Calculations on a (001) thin film of BaMgS₂ (thickness: approx. 9 Å, indexing: ordered cell, substitution: Pb for outermost Ba) with HISS yield an IP of 5.99 eV.
With r2SCAN+SOC, we obtain for BaAu₂Sn (#194) (remark: doubtful: it includes the strain energy of another functional's geometry) a ΔH_f of -0.61 eV per atom.
With SOGGA, we obtain for a (110) slab of Fe₂HfF₈ (#121) (3.5-Å-thick slab) (remark: doubtful: the run may have ended in a false, metastable or unconverged electronic or spin state) an IP of 6.28 eV.
Calculations on YAlSi₂ (#164) with GGA-PBEsol yield an elastic stiffness c33 of 125.8 GPa, an elastic stiffness c44 of 56.22 GPa, a ν_VRH of 0.287, a polycrystalline longitudinal elastic wave velocity v_l of 6.211 km/s, an isotropic aggregate V_S of 3.392 km/s and an elastic Debye temperature θ_D of 420.8 K.
Calculations on a (001) slab of SrZn (#62) (9.3-Å-thick slab) with r2SCAN-L yield an electronic density of states near the Fermi level (within about 0.2 eV) of 0.895 states/eV per atom.
With GGA-PBEsol, we obtain for a (110) slab of ScAgZn₂ (#216) (6.8-Å-thick slab) a surface energy per unit area of 1.31 J/m^2.
With AM05, we obtain for a (100) slab of inverse trirutile Cr₂WO₆ (9.1-Å-thick slab) (remark: not the ground state; doubtful: it includes the strain energy of another functional's geometry) a surface energy per unit area of 1.24 J/m^2.
With HSE06, we obtain for Mg₂CdHg₅S₈ (#121) a ΔH_f of -0.61 eV per atom.
Calculations on neutral Ni on the La site in La₂PdNi₃Ga₄ (#115) (30-atom host supercell, chemical potentials taken from the elemental phases) with HSE06 (remark: doubtful: it includes the strain energy of another functional's geometry) yield a defect formation enthalpy ΔH_f of 3.53 eV.
Calculations on ordered In₁.₅Al₀.₅O₃ (#148) with HSE06 yield a calculated largest energy gap near the Fermi level of 3.308 eV and a calculated E_gap (HOMO-LUMO) of 3.308 eV.
Calculations on a (100) slab of YAu (#63) (9.2-Å-thick slab) with r²SCAN yield a surface energy per unit area of 1.18 J/m^2.
Calculations on Pd₄Ag (#166) with HSE06 (remark: doubtful: it includes the strain energy of another functional's geometry) yield a ΔH_f of -0.03 eV per atom.
With BEEF-vdW, we obtain for neutral Ga on the As site (site 2 of 4) in Ga₃PAs₂ (#6) (24-site supercell) a calculated E_gap (HOMO-LUMO) of 0.000 eV.
Calculations on a (100) slab of LaCoGeN (#129) (3.8-Å-thick slab) with GGA-PBEsol yield a vacuum work function of 3.23 eV.
Calculations on Sc substituting for Ca (next to 12 Au and 2 Ca) in Ca2Au3Bi (P6/mmm) (1 in 12) with GGA-PBEsol yield an energy of substitution of 0.13 eV.
With HSEsol, we obtain for a (100) slab of LiSrBi (#62) (8.1-Å-thick slab) an IP of 4.09 eV.
With TM, we obtain for the (10-10) surface of SrAu2AgAl2 (P-3m1) (11.5 Å film) (remark: doubtful: it includes the strain energy of another functional's geometry) a surface energy per unit area of 1.46 J/m^2.
With HSE06, we obtain for Zn substituting for Ge (4-fold site) in Ti2IrGe2 (C2/m) (1 in 12) an energy of substitution of 0.59 eV.
Calculations on a (100) thin film of Mn₂AlSi (thickness: approx. 8 Å, indexing: ordered cell, substitution: Ga for outermost Al) with GGA-PBEsol yield a net spin moment of 1.24 μB/atom.
With optB88-vdW, we obtain for a Cu-on-Zn substitution (next to 4 Se) in Hg₄Zn₂Se₃Te₃ (#156) (1/6 substitution) (remark: doubtful: the moment doesn't fit the electron count, so bands are partly filled on this k-mesh) a total spin magnetic moment of the cell of 0.772 μB and a max. atomic spin moment m_s of 0.165 μB.
Calculations on the (100) surface of MnFeHfSi2 (I-4m2) (7.4 Å film) with SevenNet-l3i5 (machine-learned potential) yield a surface energy per unit area of 2.32 J/m^2.
With LDA, we obtain for a (112̄0) slab of CaIrGaAl (#160) (17.1-Å-thick slab) a vacuum work function of 4.27 eV.
With GGA-PBEsol, we obtain for neutral Cu on the Rh site in RhCu₂Al₄ (#65) (42-site supercell) an electronic density of states near the Fermi level (within about 0.4 eV) of 0.221 states/eV per atom.
Calculations on a (001) slab of HfTi₂Sb (#63) (3.9-Å-thick slab) with r²SCAN yield an electronic density of states near the Fermi level (within about 0.2 eV) of 1.620 states/eV per atom.